Q: What does PBE0-D3(BJ)//ωB97X-D3(BJ) give for the gas-phase reaction e + RuF3 → RuF2 + F⁺ + 2e (remark: not checked against measurements)?
A: The thermochemical threshold E_th(0 K) is 20.60 eV.

Q: What does RPBE//r2SCAN+rVV10 give for the etch step (*O)3Si(OH) + HF(g) → (*O)2SiF(OH) + *OH (HF breaking the Si-O back bond) on amorphous SiO2 surface with an OH density of 4.1 nm⁻² (initial d(Si–O) = 1.60, 1.63, 1.64, 1.64 Å at one Si site, 1.45 nm² supercell) (remark: not checked against measurements; one patch of a glass that a learned potential made; one site of one small amorphous model; the surface is metastable, as it has a lower form)?
A: The E_ads of the reactant prior to reaction (more negative = stronger binding) is -0.27 eV, the reaction energy relative to the separated reactants is -1.05 eV and the E_rxn at the lowest-energy site found, separated reactants → product is -1.27 eV.

Task: estimate the ωB97M-V//PBE0-D3(BJ) result for gaseous NiCl2(PMe3)2 (remark: a ground state's spin is unsure).
Answer: energy of the triplet above the singlet 12.0 kJ mol⁻¹

Task: estimate the PBE0-D3(BJ)//ωB97X-D3(BJ) result for gaseous Mo(NtBu)Me2⁻ (doublet, anion of: (tert-butylimido)dimethylmolybdenum) (remark: a ground state's spin is unsure).
Answer: change in electronic energy from doublet to quartet -0.05 eV

Task: estimate the r2SCAN+rVV10 result for wurtzite Al0.75Sc0.25N with Y on 8.33% of the cation sites ((0001) film at +3% biaxial strain, one quasi-random Al32Sc12Y4N48 cell, single domain) (remark: this method missed its lab check).
Answer: clamped-film piezoelectric coefficient d33,f along the film normal 19.21 pm/V

Q: What does LAK on r2SCAN geometries give for an H atom (neighbours Zn at 1.78 Å (which has 4 O), Zn at 1.81 Å (3 O), Zn at 1.98 Å (4 O); nearest O at 2.46 and 2.54 Å) at interstitial H (charge 0; as H on metal; nearest metals Zn at 1.8 Å, Zn at 1.8 Å, Zn at 2.0 Å, Zn at 2.6 Å and Ga at 2.8 Å) in amorphous gallium-zinc oxide (1:2 Ga:Zn) (remark: a learned potential made the glass; the structure isn't a minimum in HSE06; this form is never the stable one in HSE06)?
A: The s-like net spin within the atom's PAW radius is 0.143 electrons.

Q: What does HSE06 give for one N atom replacing one O atom in a-InGaZnO4 (oxygen site, original nearest neighbors: Ga 1.83 Å, Zn 1.93 Å, Zn 1.96 Å) (remark: a learned potential made the glass; not checked against measurements, and a related check on crystals missed; one site in one model)?
A: The reaction energy for filling the oxygen vacancy with ½N2 (charge state 0 → -1, Fermi level at the CBM, negative if favorable) is 0.28 eV and the reaction energy for filling the oxygen vacancy with ½N2 (charge state +2 → -1, Fermi level at the CBM, negative if favorable) is 0.89 eV.

Q: What does PBEsol give for H migration along a Σ3 [1-10](111) symmetric tilt boundary of bcc-Mo (remark: the same calculation in r2SCAN missed its lab check)?
A: The Q along [1-10] (formation + migration) is 0.64 eV, the Q along [11-2] (formation + migration) is 0.64 eV, the minimum activation energy over directions, referenced to bulk diffusion is 0.48 eV and the Q_gb − Q_v + E_seg (minimum over directions, E_seg < 0 for segregation) is -0.50 eV.

Q: What does r2SCAN+rVV10//rev-vdW-DF2 give for Co(0001) with adsorbed cyclo-CH2CH2CH2CH2CH (remark: the same calculation in rev-vdW-DF2 missed its lab check)?
A: The formation energy referenced to gas-phase CH4 and H2 is 3.81 eV.

Q: What does HSE06 + transition-state theory with r2SCAN prefactors give for an interstitial H2 molecule in amorphous In-Ga-Zn oxide (In:Ga:Zn = 1:4:1) (mean over sites beside voids) (remark: a learned potential made the glass; not checked against measurements)?
A: The log10 k, k in s⁻¹, for the lowest-barrier conversion H2 → one H on metal + one hydroxyl, charge state 0, 100 °C is 2.0, the log10 k, k in s⁻¹, for the lowest-barrier conversion H2 → one H on metal + one hydroxyl, charge state 0, 250 °C is 4.9 and the log10 k, k in s⁻¹, for the lowest-barrier conversion H2 → one H on metal + one hydroxyl, charge state 0, 400 °C is 6.4.

Q: What does r2SCAN give for an O atom (neighbours Ga at 1.85 Å (which has 4 O), Ga at 1.88 Å (4 O), In at 2.12 Å (5 O); 2.57 Å from the defect) at an O vacancy (charge 0; the missing O was bonded to 1 In, 1 Ga and 1 Zn; nearest metals Zn at 1.5 Å, Ga at 1.6 Å, In at 2.5 Å, Ga at 3.1 Å and Ga at 3.1 Å) in amorphous InGaZnO_x (In/Ga/Zn molar ratio 1/3/2) (remark: not checked against measurements; a learned potential made the glass; with the core hole its sign may differ)?
A: The O 1s BE shift (initial state only) vs. mean O BE of the defect-free film is 0.65 eV and the initial-state O 1s core-level binding energy shift relative to the same atom in the defect-free structure is 0.38 eV.

Q: What does RPBE//r2SCAN+rVV10 give for the ligand transfer F* + SiCl4 → Cl* + SiFCl3, which hands Cl to a top Hf atom (originally bonded to 5 F and 1 O) on amorphous HfO2 with 6.7 F per nm² (1.19 nm² cell) (remark: r2SCAN+rVV10 missed its lab check on barriers; one patch of a glass that a learned potential made; the surface is metastable, as it has a lower form)?
A: The E_a from the adsorbed state is 0.69 eV, the energy of the transition state relative to the isolated reactants is 1.06 eV, the E_TS − E_products(ads) is 0.67 eV and the overall barrier including desorption (largest rise from any state to a later one) is 1.06 eV.

Task: estimate the ωB97X-D3(BJ) result for gaseous TiOI⁻ (triplet, anion of: iodooxotitanium).
Answer: zero-point vibrational energy 0.082 eV

Q: What does CCSD(T)//ωB97X-D3(BJ) give for the CrOCl2⁺ + Cl + 2e⁻ channel in electron ionization of gaseous CrOCl3 (remark: not checked against measurements; some of this molecule's thresholds have a large triples correction; spin-contaminated)?
A: The thermochemical threshold E_th(0 K) is 12.74 eV.

Q: What does transition-state theory on r2SCAN+rVV10 give for the reaction [C2F3O2]* + HfCp(NMe2)3 → NMe2* + [C2F3O2]Hf(C5H5)(NMe2)2* (HfCp(NMe2)3 = (cyclopentadienyl)tris(dimethylamido)hafnium) at a full inhibitor layer of CF3COOH (bound by CF3COOH → C2O2F3* + ½ H2; 6.3 per nm²), less one molecule per cell, on clean Ru(0001) (1.57 nm² slab cell, gas phase at 10 Pa) (remark: not checked against measurements; from a constrained structure, not a true saddle; the adsorbed precursor is ionized, so this holds only at about one per cell; with estimated vibrations)?
A: The log10(A / s⁻¹) for the reaction from the adsorbed state at 250 °C is 8.4 and the log10 of the rate constant from the adsorbed state in s⁻¹ at 250 °C is -32.8.

Q: What does r2SCAN give for O vacancy near the amorphous Al2O3/amorphous In3GaZn2O8 interface (0.4 Å from interface 2 in a-Al2O3, coordinated by 2 Al and 2 Zn, E_F at the a-In3GaZn2O8 VBM, chemical potential referenced to O2 molecules) (remark: one site in one model; a lower structure may be missing; not checked against measurements)?
A: The E^f (q = +2) is 0.90 eV.